Relaxed structures from a DFT study of CH3C(CH2)OH adsorbed on Al/Ru-terminated RuAl(110)

They can include metastable forms and reference structures, such as a clean host or a free molecule. Learned potentials proposed many of the starting structures, and made any amorphous part.

A slab (Al32C3H6ORu32), relaxed in rev-vdW-DF2 with the first 32 atoms held:
74
Lattice="10.3674 0 0 -3.4558 9.7744 0 0 0 22.5" pbc="T T F"
Ru 0.864 1.222 6
Al 3.456 1.222 6
Ru 6.048 1.222 6
Al 8.639 1.222 6
Al 0 3.665 6
Ru 2.592 3.665 6
Al 5.184 3.665 6
Ru 7.776 3.665 6
Ru -0.864 6.109 6
Al 1.728 6.109 6
Ru 4.32 6.109 6
Al 6.912 6.109 6
Al -1.728 8.553 6
Ru 0.864 8.553 6
Al 3.456 8.553 6
Ru 6.048 8.553 6
Al 0 0 8.116
Ru 2.592 0 8.116
Al 5.184 0 8.116
Ru 7.776 0 8.116
Ru -0.864 2.444 8.116
Al 1.728 2.444 8.116
Ru 4.32 2.444 8.116
Al 6.912 2.444 8.116
Al -1.728 4.887 8.116
Ru 0.864 4.887 8.116
Al 3.456 4.887 8.116
Ru 6.048 4.887 8.116
Ru -2.592 7.331 8.116
Al 0 7.331 8.116
Ru 2.592 7.331 8.116
Al 5.184 7.331 8.116
Ru 0.859 1.23 10.211
Al 3.455 1.218 10.222
Ru 6.038 1.241 10.228
Al 8.629 1.203 10.197
Ru 7.779 3.648 10.243
Al 0.011 3.693 10.194
Ru 2.603 3.656 10.198
Ru -0.883 6.125 10.208
Al 1.707 6.102 10.212
Ru 4.301 6.125 10.199
Al 6.885 6.087 10.214
Ru 6.058 8.541 10.209
Al -1.724 8.567 10.217
Ru 0.866 8.551 10.217
Al 3.454 8.569 10.196
Al 5.195 3.686 10.251
Ru -0.785 2.415 12.245
Ru 2.597 0.001 12.311
Ru 0.845 4.883 12.314
Al 3.412 4.934 12.273
Al 8.632 4.869 12.324
Al 5.192 7.287 12.339
Ru 7.775 7.298 12.283
Ru 2.582 7.365 12.284
Al -3.431 9.737 12.349
Ru 4.347 9.719 12.286
Al 5.182 0.045 12.352
Al 6.986 2.374 12.403
Al 1.783 2.455 12.351
Ru 4.338 2.488 12.37
Al -0.01 7.331 12.354
Ru 6.017 4.858 12.483
C 4.948 3.872 14.143
H 4.615 2.757 14.247
O 7.058 2.789 14.445
C 6.354 4.081 14.445
H 8.021 2.947 14.588
H 4.25 4.485 14.726
H 7.845 5.226 15.521
C 6.785 4.938 15.604
H 6.194 5.864 15.622
H 6.639 4.4 16.558

A slab (Al32C3H6ORu32), relaxed in rev-vdW-DF2 with the first 32 atoms held:
74
Lattice="10.3674 0 0 -3.4558 9.7744 0 0 0 22.5" pbc="T T F"
Ru 0.864 1.222 6
Al 3.456 1.222 6
Ru 6.048 1.222 6
Al 8.639 1.222 6
Al 0 3.665 6
Ru 2.592 3.665 6
Al 5.184 3.665 6
Ru 7.776 3.665 6
Ru -0.864 6.109 6
Al 1.728 6.109 6
Ru 4.32 6.109 6
Al 6.912 6.109 6
Al -1.728 8.553 6
Ru 0.864 8.553 6
Al 3.456 8.553 6
Ru 6.048 8.553 6
Al 0 0 8.116
Ru 2.592 0 8.116
Al 5.184 0 8.116
Ru 7.776 0 8.116
Ru -0.864 2.444 8.116
Al 1.728 2.444 8.116
Ru 4.32 2.444 8.116
Al 6.912 2.444 8.116
Al -1.728 4.887 8.116
Ru 0.864 4.887 8.116
Al 3.456 4.887 8.116
Ru 6.048 4.887 8.116
Ru -2.592 7.331 8.116
Al 0 7.331 8.116
Ru 2.592 7.331 8.116
Al 5.184 7.331 8.116
Ru 0.837 1.234 10.203
Al 3.447 1.204 10.213
Ru 6.041 1.225 10.216
Al 8.635 1.218 10.243
Ru 7.797 3.648 10.203
Ru 2.605 3.664 10.207
Al 5.198 3.678 10.203
Ru -0.87 6.124 10.212
Al 1.716 6.078 10.227
Ru 4.304 6.118 10.207
Al 6.898 6.094 10.207
Ru 0.881 8.54 10.216
Ru 6.053 8.548 10.213
Al -1.718 8.573 10.202
Al 3.465 8.564 10.208
Al 0.017 3.689 10.269
Al 10.344 0.042 12.337
Al 1.788 2.415 12.261
Al 6.953 2.439 12.346
Ru 4.363 2.45 12.283
Al 3.435 4.901 12.321
Ru 6.034 4.875 12.306
Al 8.599 4.927 12.26
Al -0.005 7.285 12.343
Ru 2.581 7.349 12.283
Al 5.168 7.318 12.341
Ru 7.747 7.374 12.274
Ru -0.875 9.742 12.312
Ru 4.298 9.75 12.319
Al 5.163 0.004 12.353
Ru -0.842 2.483 12.382
Ru 0.861 4.828 12.534
C 0.622 4.006 14.532
O -0.46 3.022 14.556
C 0.17 5.36 14.572
H -0.894 5.544 14.753
H -0.134 2.208 14.985
H 2.222 2.603 15.041
H 0.822 6.085 15.066
C 1.78 3.553 15.389
H 2.577 4.307 15.376
H 1.441 3.424 16.434

A slab (Al32C3H6ORu32), relaxed in rev-vdW-DF2 with the first 32 atoms held:
74
Lattice="10.3674 0 0 -3.4558 9.7744 0 0 0 22.5" pbc="T T F"
Ru 0.864 1.222 6
Al 3.456 1.222 6
Ru 6.048 1.222 6
Al 8.639 1.222 6
Al 0 3.665 6
Ru 2.592 3.665 6
Al 5.184 3.665 6
Ru 7.776 3.665 6
Ru -0.864 6.109 6
Al 1.728 6.109 6
Ru 4.32 6.109 6
Al 6.912 6.109 6
Al -1.728 8.553 6
Ru 0.864 8.553 6
Al 3.456 8.553 6
Ru 6.048 8.553 6
Al 0 0 8.116
Ru 2.592 0 8.116
Al 5.184 0 8.116
Ru 7.776 0 8.116
Ru -0.864 2.444 8.116
Al 1.728 2.444 8.116
Ru 4.32 2.444 8.116
Al 6.912 2.444 8.116
Al -1.728 4.887 8.116
Ru 0.864 4.887 8.116
Al 3.456 4.887 8.116
Ru 6.048 4.887 8.116
Ru -2.592 7.331 8.116
Al 0 7.331 8.116
Ru 2.592 7.331 8.116
Al 5.184 7.331 8.116
Ru 0.879 1.212 10.21
Al 3.463 1.226 10.219
Ru 6.052 1.223 10.215
Al 8.648 1.227 10.207
Al 0.005 3.648 10.208
Ru 2.594 3.663 10.211
Al 5.189 3.67 10.227
Ru 7.773 3.668 10.207
Ru -0.855 6.097 10.209
Al 1.739 6.115 10.207
Ru 4.326 6.099 10.204
Al 6.91 6.111 10.247
Al -1.735 8.527 10.225
Al 3.452 8.548 10.209
Ru 0.857 8.559 10.207
Ru 6.057 8.558 10.212
Al 5.157 0.006 12.349
Ru 7.745 0.04 12.285
Ru -0.856 2.434 12.301
Al 1.737 2.433 12.342
Ru 4.321 2.453 12.307
Al 6.909 2.489 12.347
Al -1.692 4.872 12.284
Ru 0.885 4.884 12.289
Al 3.477 4.898 12.349
Al -0.021 7.324 12.305
Ru 2.566 7.333 12.303
Al 5.133 7.373 12.273
Ru -0.888 9.763 12.291
Al 6.895 9.763 12.348
Ru 6.038 4.934 12.383
Ru 7.719 7.303 12.499
C 7.437 5.793 14.119
H 6.434 5.255 14.298
H 8.24 5.171 14.551
C 7.428 7.162 14.661
H -1.015 7.277 14.914
H 5.277 7.291 14.952
H 6.166 8.792 15.334
O -1.821 7.569 15.386
C 6.208 7.695 15.374
H 6.27 7.394 16.435

A slab (Al32C3H6ORu32), relaxed in rev-vdW-DF2 with the first 32 atoms held:
74
Lattice="10.3674 0 0 -3.4558 9.7744 0 0 0 22.5" pbc="T T F"
Ru 0.864 1.222 6
Al 3.456 1.222 6
Ru 6.048 1.222 6
Al 8.639 1.222 6
Al 0 3.665 6
Ru 2.592 3.665 6
Al 5.184 3.665 6
Ru 7.776 3.665 6
Ru -0.864 6.109 6
Al 1.728 6.109 6
Ru 4.32 6.109 6
Al 6.912 6.109 6
Al -1.728 8.553 6
Ru 0.864 8.553 6
Al 3.456 8.553 6
Ru 6.048 8.553 6
Al 0 0 8.116
Ru 2.592 0 8.116
Al 5.184 0 8.116
Ru 7.776 0 8.116
Ru -0.864 2.444 8.116
Al 1.728 2.444 8.116
Ru 4.32 2.444 8.116
Al 6.912 2.444 8.116
Al -1.728 4.887 8.116
Ru 0.864 4.887 8.116
Al 3.456 4.887 8.116
Ru 6.048 4.887 8.116
Ru -2.592 7.331 8.116
Al 0 7.331 8.116
Ru 2.592 7.331 8.116
Al 5.184 7.331 8.116
Ru 0.869 1.208 10.232
Al 3.455 1.226 10.221
Ru 6.046 1.222 10.203
Al 8.645 1.233 10.198
Al 0 3.662 10.205
Ru 2.592 3.668 10.215
Al 5.183 3.662 10.217
Ru 7.766 3.671 10.206
Ru -0.874 6.108 10.208
Al 1.729 6.114 10.209
Ru 4.327 6.098 10.201
Al 6.92 6.128 10.232
Al -1.735 8.537 10.243
Al 3.45 8.537 10.196
Ru 0.858 8.56 10.197
Ru 6.058 8.568 10.239
Ru 2.598 0 12.307
Ru 7.732 0.006 12.257
Al 1.722 2.439 12.344
Al 6.902 2.446 12.338
Ru 4.319 2.456 12.306
Ru 9.483 2.458 12.286
Al -1.708 4.889 12.333
Ru 0.879 4.881 12.291
Al 3.47 4.897 12.348
Ru 6.059 4.88 12.294
Al 0.017 7.31 12.284
Ru 2.602 7.332 12.303
Al 5.181 7.328 12.285
Al 1.708 9.773 12.327
Al 10.329 0.015 12.433
Ru -2.566 7.304 12.544
H -0.776 9.68 14.423
C -2.532 8.333 14.459
O 6.864 9.44 14.493
C 7.35 7.018 14.69
H 5.972 9.09 14.713
H 6.301 6.857 14.955
C -1.245 8.857 15.036
H -0.506 8.055 15.144
H 8.031 6.307 15.164
H -1.434 9.321 16.021

A slab (Al32C3H6ORu32), relaxed in rev-vdW-DF2 with the first 32 atoms held:
74
Lattice="10.3674 0 0 -3.4558 9.7744 0 0 0 22.5" pbc="T T F"
Ru 0.864 1.222 6
Al 3.456 1.222 6
Ru 6.048 1.222 6
Al 8.639 1.222 6
Al 0 3.665 6
Ru 2.592 3.665 6
Al 5.184 3.665 6
Ru 7.776 3.665 6
Ru -0.864 6.109 6
Al 1.728 6.109 6
Ru 4.32 6.109 6
Al 6.912 6.109 6
Al -1.728 8.553 6
Ru 0.864 8.553 6
Al 3.456 8.553 6
Ru 6.048 8.553 6
Al 0 0 8.116
Ru 2.592 0 8.116
Al 5.184 0 8.116
Ru 7.776 0 8.116
Ru -0.864 2.444 8.116
Al 1.728 2.444 8.116
Ru 4.32 2.444 8.116
Al 6.912 2.444 8.116
Al -1.728 4.887 8.116
Ru 0.864 4.887 8.116
Al 3.456 4.887 8.116
Ru 6.048 4.887 8.116
Ru -2.592 7.331 8.116
Al 0 7.331 8.116
Ru 2.592 7.331 8.116
Al 5.184 7.331 8.116
Ru 0.851 1.224 10.201
Al 3.443 1.21 10.196
Ru 6.047 1.221 10.203
Al 8.636 1.219 10.217
Al 0.015 3.68 10.232
Ru 2.603 3.68 10.239
Al 5.192 3.675 10.198
Ru 7.784 3.658 10.206
Ru -0.862 6.099 10.208
Al 1.715 6.097 10.243
Ru 4.305 6.11 10.232
Al 6.907 6.108 10.205
Ru 0.873 8.549 10.197
Al -1.724 8.556 10.209
Al 3.461 8.554 10.221
Ru 6.05 8.553 10.215
Al 0.005 0.016 12.348
Ru 2.59 0.01 12.304
Ru 7.787 0.004 12.307
Al 1.726 2.439 12.284
Ru 4.34 2.405 12.256
Al 6.918 2.435 12.338
Ru 9.493 2.451 12.293
Al -1.734 4.906 12.333
Ru 6.067 4.873 12.286
Al -0.025 7.339 12.285
Ru 2.59 7.336 12.306
Al 5.181 7.323 12.344
Ru 7.765 7.343 12.291
Al 1.734 9.754 12.326
Al 3.482 4.856 12.432
Ru 0.83 4.901 12.543
H 2.472 7.379 14.424
O 3.156 4.727 14.493
C 1.79 5.274 14.458
H 3.124 3.768 14.708
C 0.71 4.378 14.689
H 0.907 3.336 14.952
C 1.854 6.661 15.036
H 0.85 7.09 15.146
H -0.187 4.784 15.162
H 2.354 6.637 16.021
